r2SCAN gives Y2Pt9Al16 intermetallic [Immm, orthorhombic] a ρ × λ (worst axis) of 62.3 ×10⁻¹⁶ Ω m². r2SCAN gives CoNi6Pt5 [Immm] a ρ × λ (worst axis) of 7.95 ×10⁻¹⁶ Ω m² and a transport spin polarization of 36 %. r2SCAN gives chromium palladium selenide (CrPd5Se) [P4/mmm, tetragonal] a ρ × λ (worst axis) of 15.6 ×10⁻¹⁶ Ω m². r2SCAN predicts that europium nickel arsenide (EuNiAs2) [Cmcm, orthorhombic] has a ρ × λ (worst axis) of 76.1 ×10⁻¹⁶ Ω m². r2SCAN predicts that scandium copper silicide (ScCuSi) [P-62m, hexagonal] has a ρ × λ (worst axis) of 61.7 ×10⁻¹⁶ Ω m². r2SCAN predicts that Mg4Rh5Ga intermetallic [P4/mmm, tetragonal] has a ρ × λ (worst axis) of 15.0 ×10⁻¹⁶ Ω m². r2SCAN predicts that Mg2Cu3Zn intermetallic [P63/mmc, hexagonal] has a ρ × λ (worst axis) of 15.5 ×10⁻¹⁶ Ω m². r2SCAN predicts that URu2Zn intermetallic [P4/mmm, tetragonal] has a ρ × λ (worst axis) of 24.0 ×10⁻¹⁶ Ω m² and a transport spin polarization of 8 %. r2SCAN predicts that Ba2NiIrIn4 intermetallic [Amm2, orthorhombic] has a ρ × λ (worst axis) of 23.7 ×10⁻¹⁶ Ω m². r2SCAN gives BaMg2AgAu intermetallic [I4mm, tetragonal] a ρ × λ (worst axis) of 22.5 ×10⁻¹⁶ Ω m². r2SCAN gives La2Rh2Zn3 [C2/m] a ρ × λ (worst axis) of 26.3 ×10⁻¹⁶ Ω m². r²SCAN+rVV10 predicts that barium gold aluminum selenide (BaAu2AlSe4) [I222, orthorhombic] has a ρ × λ (worst axis) of 47.7 ×10⁻¹⁶ Ω m². r2SCAN gives ordered Sc3AsTe1.5S0.5 [C2/m, monoclinic] a ρ × λ (worst axis) of 56.3 ×10⁻¹⁶ Ω m². r2SCAN predicts that Y3Mg3Pd2Pt [P-62m] has a ρ × λ (worst axis) of 26.2 ×10⁻¹⁶ Ω m². r2SCAN predicts that LaSc3 [P-6m2] has a ρ × λ (worst axis) of 65.5 ×10⁻¹⁶ Ω m². r2SCAN gives YZr11 intermetallic [P6/mmm, hexagonal] a ρ × λ (worst axis) of 21.0 ×10⁻¹⁶ Ω m². r²SCAN+rVV10 gives Tl3Cr2PuSe6 [C2/m] a ρ × λ (worst axis) of 334 ×10⁻¹⁶ Ω m² and a transport spin polarization of 100 %. r2SCAN predicts that eta-TiNi3 [P63/mmc] has a ρ × λ (worst axis) of 61.9 ×10⁻¹⁶ Ω m². r2SCAN gives strontium gold germanide (SrAu6Ge2) [P4/mmm, tetragonal] a ρ × λ (worst axis) of 17.9 ×10⁻¹⁶ Ω m². r2SCAN predicts that Ti3Si [Cmcm] has a ρ × λ (worst axis) of 46.8 ×10⁻¹⁶ Ω m². r2SCAN predicts that Ca5YMg6 [Immm] has a ρ × λ (worst axis) of 16.2 ×10⁻¹⁶ Ω m². r2SCAN gives BaAg6Zn6 [Immm] a ρ × λ (worst axis) of 14.9 ×10⁻¹⁶ Ω m². r2SCAN gives ScPt3Zn2 intermetallic [P-3m1, trigonal] a ρ × λ (worst axis) of 13.9 ×10⁻¹⁶ Ω m². r2SCAN predicts that samarium iron hydride (Sm2Fe17H3) [R-3m, rhombohedral] has a ρ × λ (worst axis) of 24.1 ×10⁻¹⁶ Ω m² and a transport spin polarization of 63 %. r2SCAN gives La2AgAl3 intermetallic [Fmmm, orthorhombic] a ρ × λ (worst axis) of 29.8 ×10⁻¹⁶ Ω m². r2SCAN predicts that Zr3Cu2 intermetallic [I4/mmm, tetragonal] has a ρ × λ (worst axis) of 27.3 ×10⁻¹⁶ Ω m². r2SCAN predicts that strontium calcium palladium arsenide (Sr2CaPd3As4) [P-4m2, tetragonal] has a ρ × λ (worst axis) of 71.5 ×10⁻¹⁶ Ω m². r2SCAN predicts that ScNi12 [I4/mmm] has a ρ × λ (worst axis) of 10.8 ×10⁻¹⁶ Ω m² and a transport spin polarization of 56 %. r²SCAN+rVV10 predicts that ordered Y2Te2.5Se0.5 [C2/m, monoclinic] has a ρ × λ (worst axis) of 956 ×10⁻¹⁶ Ω m². r2SCAN gives Ir2PdSn4 intermetallic [R-3m, rhombohedral] a ρ × λ (worst axis) of 38.4 ×10⁻¹⁶ Ω m². r2SCAN predicts that La6YAl [P4/mmm] has a ρ × λ (worst axis) of 16.7 ×10⁻¹⁶ Ω m². r2SCAN gives TiAu4 intermetallic [Immm, orthorhombic] a ρ × λ (worst axis) of 21.3 ×10⁻¹⁶ Ω m² and a transport spin polarization of -20 %.